When Ti3MnAu8 [Immm] is calculated with DFT-PBEsol (remark: doubtful: it relaxed to a cell whose proportions differ from the given one's by over 8%), the bulk modulus is 169 GPa.
We ran EAM (force field) on Zr6PtAg [Pm-3] and found that its bulk modulus is 103 GPa.
We ran PET-OMAD-S (machine-learned potential) on LaYPS [R3m] and found that its bulk modulus is 87 GPa.
When Sc3PtO [Pm-3m] is calculated with vdW-DF3-opt2, the bulk modulus is 137 GPa.
When Ca4BiSeSI [I-4m2] is calculated with DFT (LDA), the bulk modulus is 45 GPa.
When HfMoB4 [Immm] is calculated with DFT-PBEsol, the bulk modulus is 289 GPa.
We ran DFT-PBEsol on Na2SnGeI6 [R3] and found that its bulk modulus is 19 GPa.
When ordered Sn0.1Ge0.3Si0.6 [Imm2] is calculated with DFT (LDA), the bulk modulus is 83 GPa.